DFT results

formula, symmetry, case, functional, remark, result
AlN(10-10) (clean surface), -, "F atom (in F3S; bonded to S; one of 3 alike) of reacted SF6 (split into F3S (on N) and 3 × F (on Al)), 1.08 nm⁻² coverage", HSE06 ΔSCF on r²SCAN+rVV10 geometries, "its lab check passed, but had no case like this; other products may be lower; less sure, as electrons probably drifted into a level that the hole pulls down", binding energy Eb of the fluorine 1s level with respect to the vacuum level of the surface without adsorbates (calibrated to one measured line) 694.34 eV
ruthenium (Ru), "P6_3/mmc, no. 194", "randomly distributed substitutional Si on Ru sites, concentration of 6.2 per 100 host sites, no thermal vibrations, isotropic average", PBEsol + Kubo-Greenwood, not checked against measurements, residual electrical resistivity 48.2 micro-ohm cm; residual resistivity per unit defect concentration 7.7 μΩ cm per % of sites
half-Heusler MgPdSb, -, -, r2SCAN, not checked against measurements, "square of the Drude plasma energy, (ħω_p)² 39.5 eV²"
the gas-phase dissociative electron attachment e⁻ + AlHI → AlH⁻ + I, -, -, CCSD(T)//ωB97X-D3(BJ), not checked against measurements, 0 K thermochemical threshold energy 1.91 eV
isolated neutral Y–Tc atom pair, -, "lowest state identified, negative values mean the technetium end is negative", scalar-relativistic r²SCAN, -, electric dipole moment μ(r = 0.7 Å) 0.54 D; electric dipole moment μ(r = 0.8 Å) -0.21 D; electric dipole moment μ(r = 0.9 Å) -0.34 D; electric dipole moment μ(r = 1 Å) 0.25 D; electric dipole moment μ(r = 1.1 Å) 0.47 D; electric dipole moment μ(r = 1.2 Å) 0.28 D
c-silicon, -, substitutional barium (Ba_Si), DD-RSH-CAM, not converged with the cell's size, ZPL (e⁻ capture at q = +1) 0.66 eV
B2 AlSc, -, -, optB88-vdW//rev-vdW-DF2, -, ΔfH at T = 298 K within the harmonic approximation -0.480 eV atom⁻¹
ion-pair production in the gas phase (e + MoOF2 → MoF2⁺ + O⁻ + e), -, -, CCSD(T)//ωB97X-D3(BJ), not checked against measurements; some of this molecule's thresholds have a large triples correction, 0 K thermochemical threshold energy 14.32 eV
the aqueous cleavage of the Sn-O bond of Sn(OH)3-OSn(OH)3 (a cluster model of SnO2) by HF, -, "4 further explicit waters, etchant at 1 mol/L, an alternative to the lowest path found, a path on which the metal first binds the new group", LC-ωPBE-D3(BJ)/SMD//B3LYP-D4, "this method missed its lab check; the metal has fewer neighbors than in many solids, so may react far more easily than its film; the metal may hold too few waters; ωB97M-V's barriers on metals are below measured ones; forms with a further bridge, which can be much lower, were left out", "ΔG‡(25 °C, largest rise from reactants or any earlier minimum) 60.8 kJ mol⁻¹"
Re adatom on a free-standing 1H-MoS2 monolayer containing a single top-layer S vacancy, -, -, r²SCAN+rVV10, this method missed its lab check; a lower state that displaces an atom of the sheet isn't counted, "adsorption energy at the most stable site relative to bulk Re, negative if more stable than the bulk 3.25 eV; energy change from an adatom on the pristine sheet to the most stable site -3.02 eV"
IGZO (InGaZnO4), "P2/m, no. 10", "fluorine–aluminum complex (F_i–Al_Ga), Ga and Zn ordered in rows, charge +2, spin 3/2, about C1 symmetry, nucleus: Ga with 5 O at 1.89 to 2.10 Å, 4.38 Å from the atom with the most spin", DD-PBE0 on HSE06 geometries, -, ⁶⁹Ga quadrupolar coupling constant CQ 12.9 MHz; Voronoi atomic spin population ρ -0.013 electrons
hydroxylated m-HfO2(-111) with terminal and bridging OH coverages of 2.3 and 2.3 nm⁻², -, "surface O atom (bonded to 2 H and Hf; 0.5 Å above the adsorbate-free surface's top heavy atom) beside intact adsorbed CoCp(CO)2, 0.76 nm⁻² coverage", r²SCAN on r²SCAN+rVV10 geometries, "a bond of the surface opens; less sure, as electrons probably drifted into a level that the hole pulls down", "O Bader charge (core-hole state, incl. hole charge) -0.99 e"
quartz (silica), "P3_221, no. 154", "boron–arsenic complex (B_Si–As_Si), charge +1, spin 1/2, about C1 symmetry, nucleus: As with 4 O at 1.66 to 1.68 Å, part of the defect, 3.92 Å from the atom with the most spin", r²SCAN on HSE06 geometries, "HSE06, which gave the structure, may spread the hole too far; the isotropic part lacks core polarization; in a test radical the isotropic part was over 25% off the all-electron value", isotropic hyperfine coupling to arsenic-75 -9.74 MHz; ⁷⁵As anisotropic HFCC (A∥ − A_iso)/2 -0.08 MHz
silicon carbide (SiC), "P6_3mc, no. 186", "one Ti atom replacing one Si atom at the (4,2)-type single Shockley SF on (0001), 6H polytype, Zhdanov notation read towards the Si face, charge state 0", HSE06 on r²SCAN geometries, not checked against measurements, "segregation energy at the site closest to the fault plane (negative = bound) 0.077 eV; ΔE_seg (most favorable site near the fault, negative = segregation favored) -0.006 eV"
intermediate in the aqueous oxidation of the Ge-Si bond of GeH2(OH)-SiH3 (a cluster model of SiGe) by peracetic acid, -, "3 further explicit waters, etchant at 1 mol/L, multistep oxidation; at this point: with the bond whole", B3LYP-D4/C-PCM, -, germanium–silicon separation along the bond to the leaving group 2.405 Å
non-crystalline In–Ga–Zn oxide with [In]:[Ga]:[Zn] = 2:1:1, -, "O atom (bonded to 1 Ga and 2 Zn; 3.32 Å from the defect) at interstitial H (charge -1; as a hydroxyl; nearest metals Zn at 2.5 Å, Zn at 2.6 Å, In at 2.6 Å, In at 2.8 Å and Ga at 2.8 Å)", HSE06 on r²SCAN geometries, "such values missed their lab check; a learned potential made the glass; metals trap two of the electrons, and in HSE06 such forms are almost never as stable as charge +1; includes a lasting rearrangement of the glass", ¹⁷O C_Q 4.14 MHz
non-crystalline In–Ga–Zn oxide with [In]:[Ga]:[Zn] = 1:3:6, -, "Ga atom (bonded to 5 O at 1.82 to 2.05 Å), melt-quench model no. 4, without defects", LAK on r²SCAN geometries, such values missed their lab check; a learned potential made the glass, nuclear quadrupole coupling constant C_Q of ⁷¹Ga -16.7 MHz
a Si dangling bond (backed by three Si) with added H near the interface of SiO2 on Si(001) (model 3), -, 0.9 Å into the Si from interface 2, HISS, one site in one model; a lower structure may be missing; the same calculation in HSE06 missed its lab check, "H binding energy at fixed charge state q = 0 (free-atom reference, positive = bound) 3.43 eV; E_bind (isolated H atom reference, EF = E_VBM(Si), > 0 if bound) 3.43 eV; binding energy referenced to a single H atom in vacuum (Fermi level midway between the Si VBM and CBM, positive for exothermic binding) 3.43 eV; binding energy referenced to a single H atom in vacuum (n-type limit with EF at the Si CBM, positive for exothermic binding) 3.30 eV"
the gas-phase dissociation Mo(NMe2)⁻ → Mo + NMe2⁻, -, -, ωB97M-V//ωB97X-D3(BJ), not checked against measurements, dissociation energy (T = 0 K) 2.37 eV
atomic H adsorbed on bare Cu(100), -, coverage 0.99 per nm², r²SCAN+rVV10, -, E_def(surface) 0.03 eV; adsorbate-surface interaction energy relative to the deformed fragments -2.68 eV; Ec^nl contribution to E_ads -0.04 eV; change in zero-point energy upon adsorption 0.11 eV; largest harmonic wavenumber of the adsorbed species 734 cm⁻¹
gas-phase ion-pair formation e⁻ + SiF3(OtBu) → SiF3⁻ + OtBu⁺ (rearranged) + e⁻, -, -, B2GP-PLYP-D3(BJ)//ωB97X-D3(BJ), not checked against measurements, 0 K thermochemical threshold energy 9.02 eV
fluorite calcium fluoride, -, "hydrogen–vacancy complex (H_i–V_Ca), lowest formation energy configuration for each q", HSEsol, the supercell may bias an open shell's anisotropy; not checked against measurements, "minimum dE_f/dε over defect orientations for biaxial tensile strain in the (001) plane, charge state 0 -121 meV/%; (dE_f/dε_∥)_max over orientations, (001) biaxial strain, tension positive, q = 0 5 meV/%; strain sensitivity of the defect formation energy under [110] uniaxial tensile stress, signed minimum over orientations (q = 0) -34 meV/%; strain sensitivity of the defect formation energy under [110] uniaxial tensile stress, signed maximum over orientations (q = 0) 3 meV/%"
N2 over Ir(111) partly covered by a (2×2) O adlayer of one-quarter monolayer in fcc threefold hollows, -, molecularly adsorbed at 0.98 per nm², rev-vdW-DF2, -, shortest N_ads–Ir_surf bond distance 1.94 Å
beta-Ga2O3, C2/m, "C on O's site next to Cl on O's site, charge +1, on the O site with 3 Ga at 1.84 to 1.94 Å, atom: Ga with 4 O at 1.93 to 2.32 Å, 1 C at 1.95 Å and 1 Cl at 2.42 Å, 1.9 Å from the defect", r2SCAN, -, ground-state partial charge on gallium from Bader analysis 1.75 e; Δq_Bader(Ga) relative to the pristine bulk -0.25 e